Simulation summary

Al₂W₃TiC₂ (P3m1) was studied in PBE, where its density of states within about 0.2 eV of the Fermi level equals 0.402 states/eV per atom.